Simulation summary

formula, symmetry, case, functional, remark, result
wurtzite BeTe, P6₃mc, -, "r²SCAN, without spin-orbit coupling, over all directions", -, mean electron mass 0.36 m_e
CsLiO, P21/c, -, r²SCAN+rVV10, -, density 4.53 g/cm³; energy above competing phases 21 meV/atom; cohesive energy 3.33 eV/atom
MgBe₄Se₃S₂, Cmc2₁, -, r²SCAN+rVV10, -, density 3.43 g/cm³; cohesive energy 4.27 eV/atom
Ti₂Ru₈AlSi₅, P4/mmm, slab: large, r2SCAN, +1.85 eV on another face, adsorption energy of C by r2SCAN 2.08 eV